Simulation summary

first transition state in the aqueous cleavage of the Si-N bond of Si(NH2)2-NH in the ring Si(NH2)2NH(SiH2NH)2 (a cluster model of silicon nitride) by HF with H3O⁺, 3 further explicit waters, etchant at 1 mol/L, its parts already together, associative path; at this point: Si-F forms
functional: B3LYP-D4/C-PCM
Si-N distance (bond to the leaving group): 1.678 Å
magnitude of the imaginary frequency: 111 cm-1
Si-F distance (forming bond): 2.470 Å
angle between the forming bond and the bond to the leaving group: 78 degrees

the fourth transition state in the aqueous cleavage of the Si-N bond of SiF3-NH2 (a cluster model of silicon nitride) by F⁻, 3 further explicit waters, etchant at 1 mol/L, associative path; at this point: Si-N breaks
functional: B3LYP-D4/C-PCM
Si-N distance (bond to the leaving group): 3.137 Å
magnitude of the imaginary frequency: 114 cm-1

second intermediate in the aqueous cleavage of the Si-N bond of Si(OH)3-NHSi(OH)3 (a cluster model of silicon nitride) by F⁻, 3 further explicit waters, etchant at 1 mol/L, associative path; at this point: adduct
functional: B3LYP-D4/C-PCM
Si-N distance (bond to the leaving group): 2.012 Å
Si-F distance (new bond): 1.710 Å
angle between the new bond and the bond to the leaving group: 176 degrees

transition state of the gas-phase ligand exchange SiH3N(CH3)2 + Al(CH3)3 → SiH3CH3 + Al(N(CH3)2)(CH3)2, singlet path
functional: ωB97X-D3(BJ)
Si-N distance (breaking bond): 1.95 Å
Si-N Mayer bond order (breaking bond): 0.62
Al-C distance (breaking bond): 2.17 Å
Al-C Mayer bond order (breaking bond): 0.52
Si-C distance (forming bond): 2.15 Å
Si-C Mayer bond order (forming bond): 0.68

the second intermediate in the aqueous cleavage of the Si-N bond of Si(NH2)3-NH2 (a cluster model of silicon nitride) by water (helped by acetic acid), 3 further explicit waters, etchant at 1 mol/L, associative path; at this point: adduct
functional: B3LYP-D4/C-PCM
Si-N distance (bond to the leaving group): 2.073 Å
Si-O distance (new bond): 1.762 Å
angle between the new bond and the bond to the leaving group: 178 degrees

reactant complex of the gas-phase reaction Si(CH3)2(N(CH3)2)2 + SiH3OH → Si(CH3)2(OSiH3)(N(CH3)2) + HN(CH3)2, singlet; second reactant: a molecular model of a lone silanol, in its smallest model; surface modeled: silica
functional: ωB97X-D3(BJ)
Si-N distance (bond that the reaction breaks): 1.77 Å
Si-N Mayer bond order (bond that the reaction breaks): 0.93
H-O distance (bond that the reaction breaks): 0.99 Å
H-O Mayer bond order (bond that the reaction breaks): 0.85
Si-O distance (bond that the reaction forms): 3.68 Å
Si-O Mayer bond order (bond that the reaction forms): 0.03

fourth transition state in the aqueous cleavage of the Si-N bond of Si(OSiH3)2(NH2)-NHSiH3 (a cluster model of silicon oxynitride) by F⁻, 3 further explicit waters, etchant at 1 mol/L, associative path; at this point: H transfer
functional: B3LYP-D4/C-PCM
Si-N distance (bond to the leaving group): 1.899 Å
magnitude of the imaginary frequency: 985 cm-1

third transition state in the aqueous cleavage of the Si-N bond of Si(NH2)3-NHSiF3 (a cluster model of silicon nitride) by acid hydrolysis with H3O⁺, 3 further explicit waters, etchant at 1 mol/L, associative path; at this point: Si-O forms
functional: B3LYP-D4/C-PCM
Si-N distance (bond to the leaving group): 1.752 Å
magnitude of the imaginary frequency: 83 cm-1
Si-O distance (forming bond): 2.821 Å
angle between the forming bond and the bond to the leaving group: 178 degrees

sixth transition state in the aqueous cleavage of the Si-N bond of Si(NHSiH3)2F-NHSiH3 (a cluster model of silicon nitride) by HF with HCl, 3 further explicit waters, etchant at 1 mol/L, its parts already together, associative path; at this point: Si-N breaks
functional: B3LYP-D4/C-PCM
Si-N distance (bond to the leaving group): 3.004 Å
magnitude of the imaginary frequency: 74 cm-1

transition state of the gas-phase reaction Si(CH3)3(N(CH3)2) + HOSiH2OSiH2OH → Si(CH3)3(OSiH2OSiH2OH) + HN(CH3)2, singlet path; second reactant: a molecular model of a pair of neighbouring silanols; surface modeled: silica
functional: ωB97X-D3(BJ)
Si-N distance (breaking bond): 1.91 Å
Si-N Mayer bond order (breaking bond): 0.74
H-O distance (breaking bond): 1.73 Å
H-O Mayer bond order (breaking bond): 0.10
Si-O distance (forming bond): 2.30 Å
Si-O Mayer bond order (forming bond): 0.29

first transition state in the aqueous cleavage of the Si-N bond of Si(NH2)3-NHSi(OH)3 (a cluster model of silicon nitride) by acid hydrolysis with H3O⁺, 3 further explicit waters, etchant at 1 mol/L, associative path; at this point: Si-O forms
functional: B3LYP-D4/C-PCM
Si-N distance (bond to the leaving group): 1.715 Å
magnitude of the imaginary frequency: 73 cm-1
Si-O distance (forming bond): 2.569 Å
angle between the forming bond and the bond to the leaving group: 83 degrees

gas-phase reaction Si(CH3)3(NHSi(CH3)3) + Si(NH2)(OSiH3)3 → Si(CH3)3(NHSi(OSiH3)3) + Si(CH3)3(NH2), second reactant: a molecular model of an amino group on oxide; surface modeled: silicon oxynitride
functional: ωB97X-D3(BJ)
Si-N distance (new bond in the first product): 1.75 Å
Si-N Mayer bond order (new bond in the first product): 1.01
Hirshfeld charge on the Si at the reaction site in the first product: 0.43 e
H-N distance (new bond in the second product): 1.01 Å
H-N Mayer bond order (new bond in the second product): 0.95

third intermediate in the aqueous cleavage of the Si-N bond of Si(SiH3)(NH2)2-NHSiH3 (a cluster model of silicon-rich nitride) by HF with H3O⁺, 3 further explicit waters, etchant at 1 mol/L, its parts already together, associative path; at this point: adduct
functional: B3LYP-D4/C-PCM
Si-N distance (bond to the leaving group): 1.828 Å

first transition state in the aqueous cleavage of the Si-N bond of Si(NH2)3-NHCH3 (a cluster model of SiCN) by acid hydrolysis with H3O⁺, 3 further explicit waters, etchant at 1 mol/L, associative path; at this point: Si-O forms
functional: B3LYP-D4/C-PCM
Si-N distance (bond to the leaving group): 1.915 Å
magnitude of the imaginary frequency: 113 cm-1
Si-O distance (forming bond): 2.364 Å
angle between the forming bond and the bond to the leaving group: 171 degrees

third transition state for H3PO4-assisted hydrolysis of the Si–N bond in the silicon nitride cluster model Si(NHSiH3)2(NH2)-NHSiH3 in aqueous solution, 3 further explicit waters, etchant at 1 mol/L, associative path; at this point: Si-N breaks
functional: B3LYP-D4/C-PCM
Si-N distance (bond to the leaving group): 2.536 Å
magnitude of the imaginary frequency: 132 cm-1

third intermediate in the aqueous cleavage of the Si-N bond of Si(NH2)2(OH)-NHSiH3 (a cluster model of silicon nitride) by water, 3 further explicit waters, in pure water, associative path; at this point: adduct
functional: B3LYP-D4/C-PCM
Si-N distance (bond to the leaving group): 1.991 Å

the fifth transition state in the aqueous cleavage of the Si-N bond of SiH(NH2)2-NHSiH3 (a cluster model of hydrogen-rich nitride or polysilazane) by H3PO4, 3 further explicit waters, etchant at 1 mol/L, associative path; at this point: Si-N breaks
functional: B3LYP-D4/C-PCM
Si-N distance (bond to the leaving group): 2.648 Å
magnitude of the imaginary frequency: 94 cm-1

sixth intermediate in the aqueous cleavage of the Si-N bond of Si(OSiH3)(NH2)2-NHSiH3 (a cluster model of silicon oxynitride) by water (helped by H3PO4), 3 further explicit waters, etchant at 1 mol/L, associative path; at this point: adduct
functional: B3LYP-D4/C-PCM
Si-N distance (bond to the leaving group): 1.839 Å

second transition state in the aqueous cleavage of the Si-N bond of Si(NH2)2(OH)-NHSiH3 (a cluster model of silicon nitride) by water, 3 further explicit waters, in pure water, associative path; at this point: 2 H transfers
functional: B3LYP-D4/C-PCM
Si-N distance (bond to the leaving group): 1.742 Å
magnitude of the imaginary frequency: 930 cm-1

fourth intermediate in the aqueous cleavage of the Si-N bond of Si(NHSiH3)2F-NHSiH3 (a cluster model of silicon nitride) by HF with HCl, 3 further explicit waters, etchant at 1 mol/L, its parts already together, associative path; at this point: adduct
functional: B3LYP-D4/C-PCM
Si-N distance (bond to the leaving group): 1.979 Å
Si-O distance (new bond): 1.764 Å
angle between the new bond and the bond to the leaving group: 90 degrees

Si(NH2)(OH)2-NHSiH3 (silicon nitride cluster model) + HF2⁻ in water at the first intermediate of Si-N cleavage, 3 further explicit waters, etchant at 1 mol/L, associative path; at this point: adduct
functional: B3LYP-D4/C-PCM
Si-N distance (bond to the leaving group): 1.734 Å
Si-F distance (new bond): 1.720 Å
angle between the new bond and the bond to the leaving group: 90 degrees

the gas-phase protolysis SiH3N(CH3)2 + N2H4 → SiH2(N(CH3)2)(NHNH2) + H2
functional: ωB97X-D3(BJ)
Si-N distance (new bond in the first product): 1.71 Å
Si-N Mayer bond order (new bond in the first product): 1.22
Hirshfeld charge on the Si in the first product: 0.38 e
H-H distance (new bond in the second product): 0.76 Å
H-H Mayer bond order (new bond in the second product): 1.00

the reactant complex of the gas-phase reaction Si(CH3)3(NHSi(CH3)3) + Si(OH)3(Si(OH)3) → Si(CH3)3(Si(OH)3) + Si(CH3)3(NHSi(OH)3), singlet; second reactant: a molecular model of an oxygen vacancy, which is an Si-Si bond; surface modeled: silica
functional: ωB97X-D3(BJ)
Si-N distance (bond that the reaction breaks): 1.75 Å
Si-N Mayer bond order (bond that the reaction breaks): 0.98
Si-Si distance (bond that the reaction breaks): 2.33 Å
Si-Si Mayer bond order (bond that the reaction breaks): 0.88
Si-Si distance (bond that the reaction forms): 4.40 Å
Si-Si Mayer bond order (bond that the reaction forms): 0.00

second intermediate in the aqueous cleavage of the Si-N bond of Si(NH2)3-NH2 (a cluster model of silicon nitride) by F⁻, 3 further explicit waters, etchant at 1 mol/L, associative path; at this point: adduct
functional: B3LYP-D4/C-PCM
Si-N distance (bond to the leaving group): 2.001 Å
Si-F distance (new bond): 1.732 Å
angle between the new bond and the bond to the leaving group: 179 degrees

third transition state in the aqueous cleavage of the Si-N bond of SiF3-N(SiH3)2 (a cluster model of silicon nitride) by water, 3 further explicit waters, in pure water, associative path; at this point: Si-N breaks
functional: B3LYP-D4/C-PCM
Si-N distance (bond to the leaving group): 2.318 Å
magnitude of the imaginary frequency: 191 cm-1

the third intermediate in the aqueous cleavage of the Si-N bond of SiF3-N(SiH3)2 (a cluster model of silicon nitride) by water (helped by NH4⁺), 3 further explicit waters, etchant at 1 mol/L, associative path; at this point: adduct
functional: B3LYP-D4/C-PCM
Si-N distance (bond to the leaving group): 1.983 Å
Si-O distance (new bond): 1.644 Å
angle between the new bond and the bond to the leaving group: 88 degrees

second activated complex formed as F⁻ breaks the Si–N bond of Si(OH)3-N(CH3)2 (a cluster mimicking SiCN) in aqueous solution, 3 further explicit waters, etchant at 1 mol/L, associative path; at this point: Si-N breaks
functional: B3LYP-D4/C-PCM
Si-N distance (bond to the leaving group): 2.396 Å
magnitude of the imaginary frequency: 126 cm-1

gaseous Si(NH2)(OMe)3⁺, doublet, cation of: aminotrimethoxysilane
functional: ωB97X-D3(BJ)
Si-N distance: 1.840 Å
shortest Si-O distance (center to ligand): 1.589 Å
longest Si-O distance (center to ligand): 1.597 Å
smallest N-Si-O angle: 99 degrees
largest N-Si-O angle: 105 degrees
smallest O-Si-O angle: 114 degrees

third transition state in the aqueous cleavage of the Si-N bond of Si(CH3)2(NH2)-NHSiH3 (a cluster model of SiCN) by acid hydrolysis with H3O⁺, 3 further explicit waters, etchant at 1 mol/L, associative path; at this point: Si-N breaks
functional: B3LYP-D4/C-PCM
Si-N distance (bond to the leaving group): 2.994 Å
magnitude of the imaginary frequency: 69 cm-1

the second transition state in the aqueous cleavage of the Si-N bond of Si(OH)-NH at a corner of the cage Si4(NH)6, whose other corners bear H (a cluster model of silicon nitride) by water (helped by H3PO4), 3 further explicit waters, etchant at 1 mol/L, associative path; at this point: H transfer
functional: B3LYP-D4/C-PCM
Si-N distance (bond to the leaving group): 1.798 Å
magnitude of the imaginary frequency: 390 cm-1

transition state of the gas-phase ligand exchange SiH3N(CH3)2 + AlH(CH3)2 → SiH4 + Al(N(CH3)2)(CH3)2, singlet path
functional: ωB97X-D3(BJ)
Si-N distance (breaking bond): 2.01 Å
Si-N Mayer bond order (breaking bond): 0.56
Al-H distance (breaking bond): 1.77 Å
Al-H Mayer bond order (breaking bond): 0.39
Si-H distance (forming bond): 1.65 Å
Si-H Mayer bond order (forming bond): 0.55

TS1 for cleavage of the Si–N bond of Si(NH2)2F–NHSiH3 (silicon nitride cluster model) by aqueous H2SO4, 3 further explicit waters, etchant at 1 mol/L, its parts already together, associative path; at this point: Si-O forms
functional: B3LYP-D4/C-PCM
Si-N distance (bond to the leaving group): 1.683 Å
magnitude of the imaginary frequency: 59 cm-1
Si-O distance (forming bond): 2.958 Å
angle between the forming bond and the bond to the leaving group: 80 degrees